First-principles data

r²SCAN with HSE06 band edges run on triclinic Pb6B10O21 in No. 2, O_i (remark: further charges may be stable) finished: transition level above valence band (+2/0) = 0.52 eV, transition level below conduction band (+2/0) = 3.84 eV, transition level above valence band (0/-1) = 1.35 eV, transition level below conduction band (0/-1) = 3.01 eV, transition level above valence band (-1/-2) = 1.83 eV, transition level below conduction band (-1/-2) = 2.53 eV
r2SCAN run on orthorhombic MgBaH4(100) surface in No. 63, terminated by MgBaH4 over MgBaH4 finished: outer atoms move out from slab middle (Ba) = -0.13 Å, outer atoms move out from slab middle (Mg) = -0.16 Å
r2SCAN run on cubic In2O3 finished: energy above hull = 0.0 meV/atom, cohesive energy = 4.51 eV/atom, density = 7.04 g/cm³; vs experiment: cohesive energy = 4.46 eV per atom (heats of formation), density = 7.18 g/cm³ (bcc)
r²SCAN with HSE06 band edges run on tetragonal GaO in No. 92, V_O finished: emission width at 300 K (electron capture at charge +2) = 0.67 eV
r²SCAN with HSE06 band edges run on BaCa(CO3)2 in P321, interstitial O, in the growth that favours it most finished: formation energy with Fermi level in mid gap = 2.12 eV
r2SCAN run on Co3GaAl2 in P4/mmm, Al and Ga on each other's sites, charge: 0 finished: energy to exchange two nearby atoms = 0.01 eV
HSE06 run on zinc-blende SiC, Al_C (remark: further charges may be stable) finished: emission width at 300 K (hole capture at charge -1) = 0.41 eV
r²SCAN+rVV10 run on Sn4Te3Se in Cmmm, (110) surface, ending in half a plane of TeSe over 2 Sn finished: outer atoms move out from slab middle (Se) = -0.20 Å, outer atoms move out from slab middle (Te) = 0.09 Å
r²SCAN with HSE06 band edges run on orthorhombic Al2CaSr5O8F2 in No. 42, Li_Sr, Wyckoff 8d, x = 0.17, y = 0, z = 0.34 (remark: further charges may be stable) finished: emission width at 300 K (electron capture at charge 0) = 0.74 eV
r2SCAN run on trigonal W2C(10-10) surface in No. 162, terminated by a half-occupied layer of W2C over W2C finished: work function = 4.23 eV; vs experiment: W2C (phase not stated): work function = 4.58 eV (Richardson constant 190 A/cm2K2)
r2SCAN run on triclinic W2CuLaO8(100) surface in No. 2, terminated by O over O and LaO, from the bulk band edges finished: electron affinity = 3.23 eV
HSE06 run on wurtzite AlN in P63mc, Be on Al's site next to Y on Al's site finished: binding energy (positive if they attract) (Be_Al(0) + Y_Al(0) → Be_Al–Y_Al(0)) = 0.28 eV, binding energy (positive if they attract) (Be_Al(-1) + Y_Al(0) → Be_Al–Y_Al(-1)) = 0.17 eV